Ga at the coincidence interface of Mo(110) with O-terminated α-quartz SiO2(0001), most stable site, one solute atom per 1.19 nm², matched at 17:6 surface cells, rotated by 4.7°, SiO2 strained by -0.9% and -4.3%
functional: r2SCAN
remark: an idealized interface, with no sites tried inside the SiO2; the partner has distorted
smallest Ga-Mo spacing around the Ga solute: 2.59 Å
smallest Ga-O spacing around the Ga solute: 3.26 Å
net Bader charge of the Ga solute: -0.18 e
Voronoi cell volume of the Ga solute: 16.8 Å³